Formula, Space group, Case, Theory, Result
KNa2YCl6, No. 146, -, PET-MAD-S 1.6 (machine-learned potential), formation enthalpy -2.4 eV per atom
HfRu3C, No. 221, "neutral Hf-on-Ru antisite, 40-atom cell, μi = μi(pure element)", r²SCAN+SOC, formation enthalpy 1.1 eV